Simulation summary

interstitial O in a stack of orthorhombic Hf0.5Zr0.5O2 between TiN(111) electrodes, at interface 2, 1.2 Å away from the last atomic plane of the electrode, 6.3×10¹³ cm⁻² by r2SCAN (remark: one site in one model; the oxide holds a little charge at the Fermi level; only its sign was checked against measurements) -> shift of the electron barrier (positive if the effective work function rises) -0.02 eV
O_N in the TiN(001)–m-ZrO$_{2}$(010)–TiN(001) capacitor stack, site in the electrode's interface layer (interface 1), CN(Ti) = 5, 9.2×10¹³ cm⁻² by HSE06 (remark: one site in one model; only its sign was checked against measurements) -> shift of the electron barrier (positive if the effective work function rises) -0.10 eV
interstitial O in a stack of amorphous HfO$_{2}$ sandwiched between TiN(001) electrodes, at interface 2, 1.9 Å away from the last atomic plane of the electrode, 8.6×10¹³ cm⁻² by HSE06 (remark: one site in one model; the defect moves or rebonds away from this site; includes a wider rearrangement of the stack; only its sign was checked against measurements) -> shift of the electron barrier (positive if the effective work function rises) 0.54 eV
interstitial O in a W(110)/m-HfO$_{2}$(010)/W(110) stack, at interface 2, 1.6 Å away from the last atomic plane of the electrode, 9.4×10¹³ cm⁻² by HSE06 (remark: one site in one model; only its sign was checked against measurements) -> shift of the electron barrier (positive if the effective work function rises) 0.07 eV